DFT results

ordered FeGa₀.₅Al₀.₅ (P4/mmm) by HSE => N(E) within ~0.4 eV of E_F 0.259 states/eV per atom, electron spin polarization in an energy window around E_F -22.83 %, maximum local spin moment 2.486 μ_B
Mg9InSn2 (P4/mmm), neutral In-on-Sn antisite, 24-atom cell by optB86b-vdW (remark: doubtful) => N(E) within ~0.4 eV of E_F 0.373 states/eV per atom
C1 La3 Sb1 (Pm3̄m) by HSE => N(E) within ~0.4 eV of E_F 0.575 states/eV per atom
Ca1 Cu4 In1 (F4̄3m), strontium substitutional on calcium (SrCa), 1 out of 4 by r²SCAN+SOC => N(E) within ~0.4 eV of E_F 0.417 states/eV per atom
ordered Hf₀.₅Ti₀.₅N (R3̄m), neutral hafnium-on-titanium antisite defect (HfTi), cell size N_atoms = 28 by r²SCAN+SOC => N(E) within ~0.4 eV of E_F 0.372 states/eV per atom
Al4 Cu3 La2 Pd1 (C222), silver substitutional on copper (AgCu) (4-fold site), 1 out of 9 by HISS => N(E) within ~0.4 eV of E_F 0.510 states/eV per atom
CuTiGe (Pnma) by vdW-DF3-opt2 => N(E) within ~0.4 eV of E_F 0.640 states/eV per atom
C3 Nb4 Ta1 V1 (P3m1) by r²SCAN => N(E) within ~0.4 eV of E_F 0.415 states/eV per atom